According to TASK on r2SCAN geometries, 3C-SiC (F-43m) with As on 1.56% of the Si sites (7.6×10²⁰ cm⁻³) (periodic array of neutral dopants, at the undoped r2SCAN lattice, no spin-orbit coupling) (remark: not checked against measurements) has a free-electron density normalized to the dopant density (n/N_dop) of 1.